{"compound": "NiZrF6", "space_group": "Fm-3m, cubic", "system": "(001) in-plane biaxial strain of +1.5%, no out-of-plane cell relaxation", "method": "PBE0-1/3", "remark": "without LO-TO splitting", "highest zone-center phonon [cm-1]": 652}
{"compound": "BaCuP", "space_group": "P63/mmc", "method": "optB88-vdW", "calculated band gap [eV]": 0.00}
{"compound": "CdHgZn2Se4", "space_group": "Cm, monoclinic", "system": "-2% uniaxial deformation along [100]", "method": "PBEsol", "energy relative to the unstrained cell [meV/atom]": 1.750, "uniaxial stress, positive in tension [GPa]": -1.093}
{"compound": "La6Tl4AlGa", "space_group": "C2/m, monoclinic", "method": "PBEsol", "remark": "doubtful: it relaxed to a cell whose proportions differ from the given one's by over 8%", "formation energy [eV/atom]": -0.44}
{"compound": "PbLa2TiO6", "space_group": "R-3, rhombohedral", "method": "r2SCAN+rVV10", "remark": "doubtful", "hole mass (harmonic mean over directions) [m_e]": 0.810}
{"compound": "CaZn3SSe3", "space_group": "P3m1", "method": "r²SCAN", "volume [Å³/atom]": 24.5}
{"compound": "Y2Ir2In", "space_group": "Immm", "method": "PET-OMat-S (machine-learned potential)", "bulk modulus [GPa]": 111}
{"compound": "SnSi5", "space_group": "I-4m2, tetragonal", "method": "BEEF-vdW", "remark": "without LO-TO splitting", "highest zone-center phonon [cm-1]": 471}